DFT results

At the HSE06 on r2SCAN geometries level, an In atom (bonded to 6 O; 3.52 Å from the defect) at an O vacancy holding one H (charge -1; as H on metal; the missing O was bonded to 2 In and 1 Zn; nearest metals Zn at 1.8 Å, In at 2.1 Å, In at 2.3 Å, In at 3.3 Å and In at 3.4 Å) in amorphous multicomponent oxide with In, Ga and Zn cations in a mole ratio of 2:1:3 (remark: such values missed their lab check, which had only other elements; a learned potential made the glass; metals trap two of the electrons, and in HSE06 such forms are almost never as stable as charge +1; includes a lasting rearrangement of the glass) shows a C_Q(¹¹⁵In) of -174 MHz.
At the HSE06-D3(BJ)//r2SCAN+rVV10 with a ωB97M-V cluster correction level, the etch step (*Si)2(*SiCl)Si• + C2F6(g) → (*Si)2(*SiCl)SiF + CF3(CF2)(g) (the dangling bond taking F from C2F6) on Si(100)-(2×1), with one Cl on each dimer atom (1.18 nm² cell) (remark: not checked against measurements) shows an adsorption energy E_ads prior to reaction, with negative values for exothermic adsorption of -0.18 eV, a ΔE_rxn (separated reactants → separated products) of -0.36 eV, a reaction energy before product desorption, relative to the separated reactants of -0.57 eV and a desorption energy of the volatile product of 0.21 eV.
According to transition-state theory on r2SCAN+rVV10, the reaction [CH3S]* + HfCp(NMe2)3 → NMe2* + [CH3S]Hf(C5H5)(NMe2)2 (HfCp(NMe2)3 = (cyclopentadienyl)tris(dimethylamido)hafnium) at a full inhibitor layer of methanethiol (bound by MeSH → CH3S* + ½ H2; 6.3 per nm²) on Ru(0001) (clean surface) (1.57 nm² supercell, gas pressure 10 Pa) (remark: not checked against measurements; from a constrained structure, not a true saddle; with estimated vibrations) has a base-10 logarithm of the Arrhenius A factor for reaction from the adsorbed precursor state in s⁻¹ at 250 °C of 8.4 and a decadic logarithm of the rate coefficient in s⁻¹ for reaction out of the adsorbed state at 250 °C of -20.0.
At the HSE06 on r2SCAN+rVV10 geometries level, an isolated GaN(10-10) slab of 4 cation planes built from the P6_3mc wurtzite phase (pristine surface) (remark: this method missed its lab check; the k-mesh can miss a band edge) shows an ionisation energy from the bulk band edge (mean of both faces) of 6.47 eV.
At the rev-vdW-DF2 level, surface-bound SiH3 on the Si-terminated (112) plane of tetragonal-phase WSi2 (slab cell with a surface area of 1.24 nm²) (remark: not checked against measurements; the surface itself rearranges) shows a mean energy of formation per adsorbate from SiH4(g) and H2(g) at 8.0 per nm² of -0.38 eV.
According to LAK on r2SCAN geometries, an O atom (bonded to 1 In, 1 Ga and 1 Zn at 1.89 to 2.04 Å) in a-InGaZnO4 at a low density of 5.53 g/cm³ (defect-free, melt-quenched sample 7) (remark: such values missed their lab check; a learned potential made the glass) has a ¹⁷O quadrupolar coupling constant C_Q of 3.94 MHz.
At the HSE06 level, the vacancy-F pair (v_{N}–F_{O}) in N2OSi2 (space group Cmc21) (charge +1, spin 1/2, about C1 symmetry, nucleus: Si with 1 O at 1.60 Å and 2 N at 1.70 to 1.73 Å, 3.2 Å from the atom with the most spin) (remark: this charge is never the stable one; the isotropic part lacks core polarization) shows an A_iso(²⁹Si) of -353 MHz and an A_dip(²⁹Si) (A∥ = A_iso + 2A_dip) of -28.6 MHz.
At the ωB97M-V//ωB97X-D3(BJ) level, the Ga(GeH3)Cl⁺ (rearranged) + Cl + 2e⁻ channel in the electron ionization of gas-phase Ga(GeH3)Cl2 (remark: not checked against measurements) shows a thermochemical onset at 0 K of 10.45 eV.
At the r2SCAN+rVV10 with spin–orbit coupling level, O on B's site beside Cl on N's site in free-standing monolayer h-BN (remark: the same atoms are lower as another defect; the conduction band edge is a weakly bound state; such values missed their lab check) shows a (1+/0) thermodynamic transition level below the conduction band edge of 4.46 eV and a (0/1-) thermodynamic transition level below the conduction band edge of 2.40 eV.
At the optB88-vdW//rev-vdW-DF2 level, Al(CH3) adsorbed on IrAl(110) exposing both Al and Ir atoms (remark: the same calculation in rev-vdW-DF2 missed its lab check) shows an E_form (ref. Al(s), CH4(g), H2(g)) of -1.36 eV.
At the B2GP-PLYP-D3(BJ)//ωB97X-D3(BJ) level, FeBr(CO)2⁻ formation by electron attachment to gas-phase FeBr2(CO)2 with loss of a neutral bromine atom (remark: not checked against measurements) shows a thermochemical onset at 0 K of 0.79 eV.
According to r2SCAN on r2SCAN+rVV10 geometries, the reaction Ti-O + H2O → Ti-OH + H-O of one molecule with one Ti-O bond in TiO2 glass (a single typical 1.77 Å bond between the attacked Ti (bound to 6 O) and the leaving O (bound to 2 Ti, bond angle 155°)) (remark: barely checked against measurements; a learned potential made the glass; other bonds change too; probably about 0.2 eV too low, to judge by coupled cluster on molecules; the search is unsure in glasses with a metal; the attacked bond doesn't fully break) has a transition-state energy relative to the gas-phase molecule and pristine glass of 1.26 eV.